Task: estimate the Boltzmann equation in PET-MAD, on a structure that the potential relaxed and DFT didn't result for MgAu₂O₄ in C2/c, no. 15 (temperature: 300).
Answer: average lattice thermal conductivity at 300 K from the Boltzmann transport equation with a machine-learned potential 4.38 W m⁻¹ K⁻¹, phonon thermal conductivity in the direction of highest conductivity at 300 K from Boltzmann transport calculations with an ML potential 5.77 W m⁻¹ K⁻¹, lattice thermal conductivity along the least conductive direction at 300 K (BTE, machine-learned potential) 3.56 W m⁻¹ K⁻¹, anisotropy factor κ_lat(max)/κ_lat(min) at T = 300 K from the BTE with MLIP force constants 1.62, average isotopically pure lattice thermal conductivity at 300 K (BTE, machine-learning potential) 4.39 W m⁻¹ K⁻¹ and average phonon broadening relative to mode frequency at 300 K from the BTE with a machine-learning force field 2.78 %

Task: estimate the HSE06 with spin-orbit coupling where it matters, over all directions result for YIn₁₁N₁₂ in P3m1, no. 156.
Answer: average electron effective mass 0.11 m_e

Q: What does Meep, on r2SCAN+U with the gap of HSE06 give for Al₂MoO₆ in P4₂/mnm, no. 136?
A: The wire-grid PER at 248 nm is 19.1 dB and the WGP transmission T (λ = 248 nm) is 42 %.

Q: What does r2SCAN+rVV10 give for the (110) surface of As2O2S in P21/c?
A: The specific surface energy is 0.17 J m⁻².